First-principles data

Sr2HfSe4 [Pbam] | r²SCAN+rVV10 shifted to the HSE06 gap | index of refraction along a at a wavelength of 589 nm: 2.67 | index of refraction for b-polarized light (589 nm): 2.70 | refractive index n_c at 589 nm: 2.99
MnPd2Au3 [Fddd, no. 70] | r2SCAN | Mn 3d PDOS at E_F (states/eV/Mn atom): 0.18 | Pd 4d PDOS at E_F (states/eV/Pd atom): 0.23 | Au 5d PDOS at E_F (states/eV/Au atom): 0.098
Y4IrTe [Pnma] | r2SCAN | electric field gradient (EFG) V_zz at tellurium nuclei: -8.33 ×10²¹ V/m² | η of the EFG at Te: 0.71
Ti2FeCo3 [P-3m1, no. 164] | r2SCAN | total magnetic moment per atom: 1.10 μB per atom
Pb2SnAs2S6 [P-3] | r²SCAN shifted to the HSE06 gap+SOC | ordinary refractive index at 589 nm: 3.18 | refractive index n_c at 589 nm: 3.36
Ta3W(PO4)6 [R3, no. 146] | r²SCAN+U | mean local plus induced spin moment per W atom: 3 μ_B
Rb2NaCeBr6 [P21/c] | HSE06 | calculated smallest valence-to-conduction band separation at the same k-point: 4.83 eV
AcCrO4Br [C2/m] | r²SCAN shifted to the HSE06 gap | calculated onset energy in excess of the band gap E_g: 0.74 eV | photon energy at which the direct absorption coefficient reaches 10 μm⁻¹: 2.93 eV | direct optical absorption coefficient α at λ = 589 nm: 0.00 per μm | ideal PCE at 0.5 μm absorber thickness (direct transitions only): 9.9 %
Sr8P5Se [I-4, no. 82] | r²SCAN+rVV10 | electronic DOS at the Fermi energy: 0.59 per eV per atom
LaPd2GaGe [P4/nmm, no. 129] | r2SCAN | ⟨q_Bader⟩(La): 1.61 e | ⟨q_Bader⟩(Pd): -0.83 e | ⟨q_Bader⟩(Ga): 0.15 e | ⟨q_Bader⟩(Ge): -0.10 e
SrHf(AsO4)2 [P-3, no. 147] | r2SCAN | m_n* parallel to the (001) plane: 0.43 mₑ | electron effective mass along the c axis: 1.1 mₑ
ZrSb [P63/mmc] | r²SCAN+rVV10 | ⟨q_Bader⟩(Zr): 1.46 e | ⟨q_Bader⟩(Sb): -1.46 e